Computed values

When SiGe3S4Se4 (space group P1) is calculated with LDA (remark: doubtful: it includes the strain energy of another functional's geometry), the ΔH_mix relative to SiSSe (P21/c) and GeSSe (P21/c) is -0.915 meV/atom. We ran HSE06+D3 on ordered Si0.5Ge0.5SSe (space group P2_1) and found that its ΔH_mix relative to SiSSe (P21/c) and GeSSe (P21/c) is -0.801 meV/atom.